Calculations on a freestanding (110)-oriented rutile TiO₂ (P42/mnm) film 6 cation layers thick (Ba-doped on Ti sites in a 2×1 cell, 1 Ba and 1 O vacancy per 38 Å² cell, bare, dopants in the outermost cation layer) with PBEsol on r2SCAN+rVV10 geometries (remark: not checked against measurements) yield a solution energy (taking up rock-salt BaO and giving off rutile TiO2) of -0.615 eV per Ba and a change in the vacuum level difference across the slab relative to the undoped slab (surface closer to the dopants minus surface farther away) of -1.20 eV.

With r2SCAN on r2SCAN+rVV10 geometries, we obtain for an unsupported 6-cation-layer (100) slab cleaved from ferroelectric o-ZrO₂ (Pca21) (1×2 surface cell, polar axis c, bare, 1 Ba on the Zr sublattice and 1 O vacancy per 51 Å² cell, defects in the middle layers) (remark: not checked against measurements) a solution energy per barium atom from rock-salt BaO, releasing monoclinic ZrO₂ of 1.518 eV per Ba and a vacuum-level step change abs(ΔE_vac(doped) − ΔE_vac(undoped)) of 0.81 eV.